According to DFT-r2SCAN, Zn2Ru (space group I4_1/amd) has a C_abs/V of a small sphere in water (400–700 nm) of 14 μm²/μm³ and a C_abs/V of a small sphere in water (700–1350 nm) of 6.1 μm²/μm³. According to DFT-r2SCAN, PdNiCaP2 (space group I-4m2) has a C_abs/V of a small sphere in water (400–700 nm) of 17 μm²/μm³ and a C_abs/V of a small sphere in water (700–1350 nm) of 10 μm²/μm³. At the DFT-r2SCAN level, Ga4CuIr3La2 (space group P-4m2) shows a C_abs/V of a small sphere in water (400–700 nm) of 17 μm²/μm³ and a C_abs/V of a small sphere in water (700–1350 nm) of 5.7 μm²/μm³. At the DFT-r2SCAN level, Au5Cu4Mn (space group P4/mmm) shows a C_abs/V of a small sphere in water (400–700 nm) of 29 μm²/μm³ and a C_abs/V of a small sphere in water (700–1350 nm) of 2.0 μm²/μm³. At the DFT-r2SCAN level, Zn2EuGe2 (space group I4/mmm) shows a C_abs/V of a small sphere in water (400–700 nm) of 11 μm²/μm³ and a C_abs/V of a small sphere in water (700–1350 nm) of 5.6 μm²/μm³. At the DFT-r2SCAN level, VNbGe4 (space group C2/m) shows a C_abs/V of a small sphere in water (400–700 nm) of 8.9 μm²/μm³ and a C_abs/V of a small sphere in water (700–1350 nm) of 4.2 μm²/μm³. At the DFT-r2SCAN level, ZrSiAs (space group Pnma) shows a C_abs/V of a small sphere in water (400–700 nm) of 8.2 μm²/μm³ and a C_abs/V of a small sphere in water (700–1350 nm) of 4.6 μm²/μm³. According to DFT-r2SCAN, ZnZr2 (space group I4/mmm) has a C_abs/V of a small sphere in water (400–700 nm) of 13 μm²/μm³ and a C_abs/V of a small sphere in water (700–1350 nm) of 4.5 μm²/μm³. At the r2SCAN+rVV10 level, BiNb (space group Pmma) shows a C_abs/V of a small sphere in water (400–700 nm) of 11 μm²/μm³ and a C_abs/V of a small sphere in water (700–1350 nm) of 4.0 μm²/μm³. At the DFT-r2SCAN level, Al2GaZn5 (space group Immm) shows a C_abs/V of a small sphere in water (400–700 nm) of 2.9 μm²/μm³ and a C_abs/V of a small sphere in water (700–1350 nm) of 0.98 μm²/μm³. At the r2SCAN+rVV10 level, Ga2GeTe4 (space group I-42m) shows a C_abs/V of a small sphere in water (400–700 nm) of 7.1 μm²/μm³ and a C_abs/V of a small sphere in water (700–1350 nm) of 3.0 μm²/μm³. At the DFT-r2SCAN level, SnZn2Ir2RhY3 (space group Amm2) shows a C_abs/V of a small sphere in water (400–700 nm) of 15 μm²/μm³ and a C_abs/V of a small sphere in water (700–1350 nm) of 5.1 μm²/μm³.